Within PBE0-D3(BJ)//ωB97X-D3(BJ), the reactant complex of the gas-phase ligand exchange WCl5 + Ga(CH3)3 → W(CH3)Cl4 + Ga(CH3)2Cl (doublet) (remark: not checked against measurements; strong spin-orbit coupling is left out) is found to have an enthalpy change from the free reactants at 298 K of -24.9 kJ mol⁻¹. Within PBE0-D3(BJ)//ωB97X-D3(BJ), the product complex of the gas-phase ligand exchange Co(Me-amd)2 + AlCl3 → Co(Me-amd)Cl + Al(Me-amd)Cl2 (quartet; Me-amd: N,N'-dimethylacetamidinate) (remark: not checked against measurements) is found to have an enthalpy change from the free reactants at 298 K of -280.1 kJ mol⁻¹. Within PBE0-D3(BJ)//ωB97X-D3(BJ), the reactant complex of the gas-phase insertion RhCl3 + SiHCl → Rh(SiHCl2)Cl2 (singlet) (remark: not checked against measurements; a ground state's spin is unsure) is found to have an enthalpy change from the free reactants at 298 K of -119.8 kJ mol⁻¹. the reactant complex of the gas-phase reaction Si(CH3)3(NHSi(CH3)3) + Si(NH2)(OSiH3)3 → Si(CH3)3(NH2) + Si(CH3)3(NHSi(OSiH3)3) (singlet; second reactant: a molecular model of an amino group on oxide; surface modeled: silicon oxynitride) was studied in PW6B95-D3(BJ)//ωB97X-D3(BJ) (remark: not checked against measurements), where its enthalpy change from the free reactants at 298 K equals -34.2 kJ mol⁻¹.